DFT results

When tetragonal LaPt2Si2 (P4/nmm) (structure optimized with r2SCAN) is calculated with r2SCAN with spin–orbit coupling + Boltzmann transport with a constant mean free path (remark: the same calculation in r2SCAN missed its lab check; the mean Hall coefficient's sign depends on the scattering that is assumed; so anisotropic that a polycrystal's value can lie far from the mean), the ordinary R_H at 295 K (H ∥ a, low-field limit, negative if electron-like) is -2.83 ×10⁻¹⁰ m³/C, the 295 K low-field ordinary Hall coefficient (B along c, electrons negative, holes positive) is 0.229 ×10⁻¹⁰ m³/C and the ordinary Hall coefficient R_0 in the weak-field limit at 295 K, averaged over directions (negative for electron-like carriers) is -1.81 ×10⁻¹⁰ m³/C.

We ran r2SCAN + Boltzmann transport with electron-phonon scattering on CsCl-type LiHg (Pm-3m) (remark: this method missed its lab check on Hall coefficients for a constant mean free path) and found that its ordinary low-field Hall coefficient R_H at 295 K (negative for electrons) is -1.05 ×10⁻¹⁰ m³/C and its phonon-limited Hall mobility μ_H at 295 K is 10 cm² V⁻¹ s⁻¹.

We ran r2SCAN with spin–orbit coupling + Boltzmann transport with a constant mean free path on LuNiGa (Pnma) (r2SCAN structure, axes b < a < c) (remark: the same calculation in r2SCAN missed its lab check; so anisotropic that a polycrystal's value can lie far from the mean) and found that its ordinary R_H at 295 K (H ∥ a, low-field limit, negative if electron-like) is -1.55 ×10⁻¹⁰ m³/C, its low-field ordinary Hall constant at 295 K for a field applied along the b direction (positive if hole-like) is -3.43 ×10⁻¹⁰ m³/C, its 295 K low-field ordinary Hall coefficient (B along c, electrons negative, holes positive) is -0.875 ×10⁻¹⁰ m³/C and its ordinary Hall coefficient R_0 in the weak-field limit at 295 K, averaged over directions (negative for electron-like carriers) is -1.95 ×10⁻¹⁰ m³/C.

We ran LAK + Boltzmann transport with a constant mean free path on famatinite Cu3SbS4 (I-42m) (structure optimized with r2SCAN) (remark: the same calculation in r2SCAN missed its lab check; its Fermi surface is small, so slight doping could change this greatly; it has a gap, or nearly one, in some functional, so may be no metal; the mean Hall coefficient's sign depends on the scattering that is assumed) and found that its ordinary R_H at 295 K (H ∥ a, low-field limit, negative if electron-like) is 25.5 ×10⁻¹⁰ m³/C, its 295 K low-field ordinary Hall coefficient (B along c, electrons negative, holes positive) is -46.9 ×10⁻¹⁰ m³/C and its ordinary Hall coefficient R_0 in the weak-field limit at 295 K, averaged over directions (negative for electron-like carriers) is 1.39 ×10⁻¹⁰ m³/C.

When tetragonal HfVSi (P4/nmm) (structure optimized with r2SCAN) is calculated with LAK + Boltzmann transport with a constant mean free path (remark: the same calculation in r2SCAN missed its lab check; so anisotropic that a polycrystal's value can lie far from the mean), the ordinary R_H at 295 K (H ∥ a, low-field limit, negative if electron-like) is 1.66 ×10⁻¹⁰ m³/C, the 295 K low-field ordinary Hall coefficient (B along c, electrons negative, holes positive) is 0.852 ×10⁻¹⁰ m³/C and the ordinary Hall coefficient R_0 in the weak-field limit at 295 K, averaged over directions (negative for electron-like carriers) is 1.39 ×10⁻¹⁰ m³/C.

When rhombohedral BaNi12B6 (R-3m) (structure optimized with r2SCAN) is calculated with HSE06 + Boltzmann transport with a constant mean free path (remark: the same calculation in r2SCAN missed its lab check; a component's sign depends on the scattering that is assumed), the ordinary R_H at 295 K (H ∥ a, low-field limit, negative if electron-like) is -1.63 ×10⁻¹⁰ m³/C, the 295 K low-field ordinary Hall coefficient (B along c, electrons negative, holes positive) is 0.712 ×10⁻¹⁰ m³/C and the ordinary Hall coefficient R_0 in the weak-field limit at 295 K, averaged over directions (negative for electron-like carriers) is -0.847 ×10⁻¹⁰ m³/C.

When hexagonal LuNiPb (P-62m) (structure optimized with r2SCAN) is calculated with r2SCAN with spin–orbit coupling + Boltzmann transport with a constant relaxation time (remark: the same calculation in r2SCAN missed its lab check on Hall coefficients for a constant mean free path; so anisotropic that a polycrystal's value can lie far from the mean), the ordinary R_H at 295 K (H ∥ a, low-field limit, negative if electron-like) is -0.645 ×10⁻¹⁰ m³/C, the 295 K low-field ordinary Hall coefficient (B along c, electrons negative, holes positive) is 30.6 ×10⁻¹⁰ m³/C and the ordinary Hall coefficient R_0 in the weak-field limit at 295 K, averaged over directions (negative for electron-like carriers) is 9.76 ×10⁻¹⁰ m³/C.

When orthorhombic Lu2Ni3Si5 (Ibam) (r2SCAN-relaxed structure, c < a < b) is calculated with HSE06 + Boltzmann transport with a constant relaxation time (remark: the same calculation in r2SCAN missed its lab check on Hall coefficients for a constant mean free path), the ordinary R_H at 295 K (H ∥ a, low-field limit, negative if electron-like) is 7.72 ×10⁻¹⁰ m³/C, the low-field ordinary Hall constant at 295 K for a field applied along the b direction (positive if hole-like) is 8.64 ×10⁻¹⁰ m³/C, the 295 K low-field ordinary Hall coefficient (B along c, electrons negative, holes positive) is 14.5 ×10⁻¹⁰ m³/C and the ordinary Hall coefficient R_0 in the weak-field limit at 295 K, averaged over directions (negative for electron-like carriers) is 10.3 ×10⁻¹⁰ m³/C.